Simulation summary

GGA-PBEsol predicts that randomly distributed Ta vacancies in TaN (#187) (2.9 defects per 100 lattice sites, i.e. 6% of the Ta sublattice) has a typical Ta–Ta NN distance of 2.84 angstrom, a typical separation of Ta from its nearest N neighbour of 2.15 angstrom and a typical N–N NN distance of 2.80 angstrom.

optB88-vdW//rev-vdW-DF2 gives AlClI3* dissociation to AlClI2* + I* on the CoAl(110) surface exposing both Al and Co (remark: this method puts whole depositions too far uphill; an adsorbate has partly split) an energy change of the surface reaction, each species adsorbed on its own of -1.57 eV.

transition-state theory on r²SCAN+rVV10 gives the reaction [C4H7O2]* + HfCp(NMe2)3 → NMe2* + [C4H7O2]Hf(C5H5)(NMe2)2* (HfCp(NMe2)3 = (cyclopentadienyl)tris(dimethylamido)hafnium) at a full inhibitor layer of butanoic acid (bound by nPrCOOH + OH* → C4H7O2* + H2O; 5.0 per nm²), less one molecule per cell, on amorphous HfO2 with 6.7 OH/nm² (lateral cell area 1.19 nm², under 10 Pa of gas) (remark: not checked against measurements; from a constrained structure, not a true saddle; one patch of a glass that a learned potential made; the final products' energy is unknown; with estimated vibrations) a lg(r_net / s⁻¹) per site, competing pathways excluded, T = 150 °C of -42.7, a lg(r_net / s⁻¹) per site, competing pathways excluded, T = 250 °C of -35.4 and a lg(r_net / s⁻¹) per site, competing pathways excluded, T = 350 °C of -30.5.

r²SCAN predicts that a C vacancy near the interface of SiO2 on the polar faces of 4H-SiC (3.1 Å into the 4H-SiC from interface 2, the C face, (000-1), of 4H-SiC against SiO2, at a site bonded to 4 Si, Fermi level at the VBM of 4H-SiC, against graphite) (remark: one site in one model; the carrier is trapped on other atoms nearby; not checked against measurements) has a formation energy of the defect with charge q = 0 of 4.22 eV.

transition-state theory on optB88-vdW//r²SCAN+rVV10 gives MoOCl4 adsorbed on a full inhibitor layer of (dimethylamino)trimethylsilane (bound by SiMe3(NMe2) + H* → SiC3H9* + C2H7N; 2.7 per nm²) on amorphous Al2O3 with 7.2 OH/nm² (lateral cell area 1.11 nm², under 10 Pa of gas) (remark: not checked against measurements; one patch of a glass that a learned potential made; the slab has a lower form; with estimated vibrations) a log₁₀ of the equilibrium fractional surface coverage of the undissociated molecule at 400 °C, reactions excluded of -6.7.

ωB97M-V//r²SCAN+rVV10 gives the ligand transfer F* + Hacac → acac* + HF, which hands acac to a top Al atom (originally bonded to 6 F) on 6-fold site of α-AlF3(01-12) (cell area 1.92 nm²) (remark: not checked against measurements; the product has a lower form) an E_rxn, isolated reactants to isolated products of -0.77 eV and an energy change on desorption of the gaseous product of 1.51 eV.

r²SCAN+rVV10 gives HfO2:Sm (18.8 cat%) in the monoclinic P21/c phase with compensating V_O on 4.69% of sites (unstressed, disorder represented by a single Hf26Sm6O61 quasirandom cell) (remark: not checked against measurements; 4f levels left out) a computed band gap Eg (counting any defect levels) of 4.30 eV.

r²SCAN gives Ta solute at the (11-21)[1-100] symmetrical tilt grain boundary in hcp Ru (1 solute atom per 0.84 nm²) (remark: this method missed its lab check) a solute binding energy at the most stable site relative to a substitutional site in bulk Ru, negative if bound of -0.34 eV.

HSE predicts that Au at a substitutional site in Si-I (charge +1, spin 1, about Cs symmetry, nucleus: Si with 4 Si at 2.35 to 2.36 Å, 5.94 Å from the atom with the most spin, mean of 2 alike) (remark: the ground state is unsure; the isotropic part lacks core polarization) has a ²⁹Si a_iso of -8.95 MHz and an anisotropic ²⁹Si hyperfine constant b (A∥ = a + 2b) of -2.41 MHz.

r²SCAN gives a Zn atom (bonded to 3 O; to 4 O without the defect; 2.57 Å from the defect) at interstitial H (charge -1; as a hydroxyl; nearest metals Zn at 2.1 Å, Ga at 2.4 Å, In at 2.5 Å, Zn at 2.6 Å and Zn at 2.7 Å) in amorphous InGaZnO4 (remark: not checked against measurements; a learned potential made the glass; metals trap two of the electrons, and in HSE06 such forms are almost never as stable as charge +1; includes a lasting rearrangement of the glass; without the cell's charged background, about 0.2 eV higher per unit of positive charge; with the core hole its sign may differ) a ΔEB(Zn 1s, initial state) with respect to the pristine-film Zn average of 0.53 eV and a ΔEB(Zn 1s, initial state) with respect to the same site in the defect-free cell of 0.88 eV.

r²SCAN+rVV10 gives the reaction N-AlMe2* + N2H4 → N-AlMe(NHNH2)* + CH4 (co-reactant's ligand exchange; following N-H* + AlMe3 → N-AlMe2* + CH4; the grafted Al is bonded to one N and one NH2 of the surface) on NH2/H-terminated AlN(10-10), with one NH2 per surface Al and one H per surface N (surface supercell of 0.93 nm²) (remark: the saddle covers only part of the step) a ZPE contribution to the surface reaction barrier Ea, referenced to the adsorbed reactant of -0.13 eV and a zero-point energy correction to the transition-state energy relative to the separated reactants of -0.09 eV.

r²SCAN gives O interstitial in 4:1:1 (In:Ga:Zn) amorphous In-Ga-Zn oxide (charge 0, as a peroxide ion, with O bonded to In at 2.16 Å, In at 2.18 Å, and O bonded to Zn at 2.07 Å, In at 2.32 Å, In at 2.40 Å) (remark: a learned potential made the glass) an O–O bond distance of 1.507 angstrom, a highest harmonic vibrational frequency of the defect atoms (host fixed) of 843 1/cm and a mean atoms-in-molecules (AIM) charge of that oxygen of -0.73 e.